Calculated properties

Zr₂HfGeO₈ (Cm, monoclinic) | GGA-PBEsol (remark: doubtful) | orientationally averaged effective hole mass (harmonic average): 5.733 m_0
Pb₄Sn₃Te₇ (C2/m, monoclinic), [100] axis strained by +3%, remaining dimensions unchanged | GGA-PBE (remark: doubtful) | orientationally averaged effective hole mass (harmonic average): 0.115 m_0
AsCuS2 (P3m1) | GGA-PBEsol | orientationally averaged effective hole mass (harmonic average): 0.307 m_0 | GH: 38.53 GPa | VRH Young's modulus: 101.2 GPa | C11: 149.8 GPa | C12: 52.01 GPa
PbCaTiZrO₆ (F4̄3m, cubic) | r²SCAN (remark: doubtful) | orientationally averaged effective hole mass (harmonic average): 1.480 m_0